Calculated properties

[r²SCAN] amorphous indium gallium zinc oxide with an atomic ratio of In:Ga:Zn = 3:1:2, Ga atom (neighbours O at 1.83, 1.84, 1.88 and 1.96 Å; nearest metal Zn at 2.91 Å; 2.88 Å from the defect) at interstitial H (charge +1; as a hydroxyl; nearest metals In at 2.6 Å, In at 2.7 Å, Ga at 2.9 Å, In at 3.0 Å and Ga at 3.1 Å) (remark: not checked against measurements; a learned potential made the glass; without the cell's charged background, about 0.2 eV higher per unit of positive charge; with the core hole its sign may differ): initial-state Ga 1s core-level binding energy shift relative to the Ga average in the defect-free film = 0.12 eV, initial-state Ga 1s core-level binding energy shift relative to the same atom in the defect-free structure = 0.32 eV
[LAK on r2SCAN geometries] amorphous Ga-Zn mixed oxide with a molar Ga-to-Zn ratio of 1:2, Ga atom (bonded to 4 O; 3.51 Å from the defect) at interstitial H (charge -1; as H on metal; nearest metals Zn at 1.6 Å, Zn at 1.7 Å, Zn at 2.9 Å, Ga at 3.0 Å and Zn at 3.2 Å) (remark: such values missed their lab check; a learned potential made the glass; usually not the lowest form at this charge): nuclear quadrupole coupling constant C_Q of ⁷¹Ga = 16.8 MHz
[ωB97M-V without VV10//ωB97X-D3(BJ)] gaseous Ir(iPr-amd)(CO), name: carbonyl(N,N'-diisopropylacetamidinato)iridium: electric dipole moment = 4.58 D
[RPBE//rev-vdW-DF2] adsorbed SiO on Al-terminated θ-CuAl₂(001) (remark: the same calculation in rev-vdW-DF2 missed its lab check): energy of adsorption (negative = exothermic) = -2.17 eV, formation energy w.r.t. H₂O(g) + SiH₄(g) + H₂(g) = -0.82 eV
[DD-PBE0 on HSE06 geometries] c-Si, indium–silicon complex (In_Si–Siᵢ), charge 0, spin 1/2, about Cs symmetry, nucleus: In with 5 Si at 2.44 to 2.79 Å, part of the defect, 2.52 Å from the atom with the most spin (remark: probably depends on the cell's size): net spin within the atom's Voronoi cell = 0.030 electrons
[r2SCAN-D4/SMD//B3LYP-D4 with no outer waters] aqueous equilibrium [GaF5]²⁻ + F⁻ ⇌ [GaF6]³⁻ (remark: the same calculation in ωB97M-V/SMD missed its lab check; the method's mean absolute error on like measurements is 8.8 log units): log10 of the stability constant at 25 °C = 5.0
[transition-state theory on optB88-vdW//r2SCAN+rVV10] amorphous SiO₂ with 4.1 OH/nm², AlCl3 adsorbed, supercell area of 1.45 nm² (remark: not checked against measurements; one patch of a glass that a learned potential made; the reference surface relaxed to a lower form; the slab has a lower form): activation energy for molecular desorption from the Arrhenius equation at 250 °C = 1.73 eV, log10 of the rate coefficient for molecular desorption in s⁻¹ at 150 °C = -3.5, log10 of the rate coefficient for molecular desorption in s⁻¹ at 250 °C = 0.5, log10 of the rate coefficient for molecular desorption in s⁻¹ at 350 °C = 3.1, log10 of the rate coefficient for molecular desorption in s⁻¹ at 450 °C = 5.0
[harmonic transition-state theory on RPBE//rev-vdW-DF2] CH₃NHC(ads) → CH₃NC(ads) + H(ads) on the Ru(0001) surface: log10 kf(200 °C) in s⁻¹ = 3.1, log10 kf(300 °C) in s⁻¹ = 5.0, log10 kf(400 °C) in s⁻¹ = 6.3, log10(k_rev/s⁻¹) at 300 °C, per site at unit coverages = 4.3
[ωB97M-V/C-PCM//B3LYP-D4] aqueous cleavage of the Si-Si bond of Si(SiH3)(NH2)(OH)-SiH3 (a cluster model of silicon with nitrogen) by OH⁻, with 3 extra explicit water molecules and 1 M etchant, via an associative route (remark: this method missed its lab check): Gibbs free energy change from the separated reactants to the product complex at 25 °C = -109.3 kJ/mol
[LDA on r2SCAN+rVV10 geometries] a shorted capacitor of polar (Pca21) Hf0.5Zr0.5O2 (111) between Ru(0001) electrodes, 6 cation planes thick, ordered alloy, hcp Ru strained to fit the film, abrupt single-domain model, polarization counted from cubic fluorite, polarized from bottom to top, with one O vacancy just under cation plane 2 from the bottom (by its place in the cubic fluorite), on a site that is fourfold in the bulk, one per 45 Å², neutral cell (remark: not checked against measurements): uncorrected E_vac relative to O₂ at 0 K = 6.31 eV
[r²SCAN] 3C-SiC, missing silicon atom (V_Si), spin-polarized, total moment 1 μB at charge state +1 and 0 μB at charge state 0 (remark: the same atoms are lower as another defect; may be a broken-symmetry spin state; the spin is unsure; one charge would lose its carrier to a band; depends on the cell's size; such barriers missed their lab check, and real ones can be far lower): hole capture barrier Eb (classical, CCD, initial charge state q = 0) = 0.10 eV
[HSE06 on r2SCAN geometries] amorphous InGaZnO4 of low density (4.75 g/cm³), O atom (bonded to 1 In, 1 Ga and 1 Zn at 1.80 to 2.11 Å), defect-free, quenched sample 8 (remark: such values missed their lab check; a learned potential made the glass): ¹⁷O QCC (C_Q) = 4.14 MHz
[HSE06] monoclinic (P21/c) HfO2 with Gd on 6.25% of the cation sites and Ta on 6.25% of the cation sites, stress-free, one quasi-random Hf28Gd2Ta2O64 cell: direction-averaged clamped-strain static permittivity = 17.8, smallest principal static relative permittivity, strain-clamped = 14.8, ε2^S (static, ε1^S ≤ ε2^S ≤ ε3^S, principal values) = 18.4, largest principal static dielectric constant at fixed strain = 20.2
[PBEsol on r2SCAN geometries] TiN(111)/HfO₂(001)/TiN(111) heterostructure with HfO₂ in the monoclinic phase, model's 2 Ti atoms bonded to three N and one Hf in the electrode in a stack (remark: atoms' shifts narrowly missed their lab check; one small model of the interface): mean initial-state Ti 2p binding energy shift relative to the electrode-interior average = -1.06 eV, lowest initial-state Ti 2p chemical shift referenced to the mean peak position inside the electrode = -1.12 eV, maximum Ti 2p initial-state CLS with respect to the average line position in the electrode interior = -0.99 eV
[ωB97X-D3(BJ)] gaseous ScMe3, name: trimethylscandium: Sc–C distance (center to ligand) = 2.190 Å, carbon–scandium–carbon angle = 120 °
[PBEsol] cubic Mo₃Si [Pm3̄n], off-center F on the Si site (remark: not checked against measurements): E_f − E_f,min for F sites, Mo-rich limit bounded by zero native defect formation energy = 0.00 eV, E_f − E_f,min for F sites, Si-rich limit bounded by zero native defect formation energy = 2.89 eV, formation energy relative to the most stable F site, at the midpoint of the chemical potential range = 1.02 eV